DFT results

Crystal, System, Theory, Remark, Result
the reaction SiH3OC(CH3)(CHC(CH3)(O))* → SiH2OC(CH3)(CHC(CH3)(O))* + H* on Si-terminated PtSi(011) (axes b < a < c), -, rev-vdW-DF2, this method missed its lab check, "apparent activation barrier, referenced to the gas-phase reactant -2.10 eV"
bixbyite In2O3, "indium-site phosphorus, Wyckoff position 24d, coordinated by 6 O at an average distance of 2.19 Å", DFT-HSE06, -, "nearest-neighbour P–O distance, charge state +2 1.55 Å; phosphorus displacement from the lattice site in the +2 charge state 0.46 Å"